Simulation summary

ωB97M-V//r²SCAN+rVV10 run on (100) surface of HfF4 with one extra HfF4 unit, reaction Hf(CH3)* + F* + Al(CH3)3(g) → Hf(CH3)2* + AlF(CH3)2(g) at the added Hf atom (originally bonded to 6 F), cell area 1.52 nm² (remark: not checked against measurements) finished: reaction energy for uptake of the ligand = 0.25 eV
r²SCAN+rVV10 run on HfF4 (100), reaction Hf* + F* + Htfac(g) → Hf(tfac)* + HF(g) (tfac = trifluoroacetylacetonate) at a top Hf atom (originally bonded to 6 F), cell area 1.52 nm² (remark: not checked against measurements) finished: reaction energy for uptake of the ligand = -1.00 eV